rhombohedral LaAlO3 (R-3c), interstitial C
functional: DD-RSH-CAM
nearest-neighbour C–O distance, charge state +4: 1.26 angstrom
nearest-neighbour C–O distance, charge state +2: 1.42 angstrom
nearest-neighbour C–O distance, charge state 0: 1.27 angstrom
nearest-neighbour C–O distance, charge state -1: 1.34 angstrom
nearest-neighbour C–O distance, charge state -2: 1.42 angstrom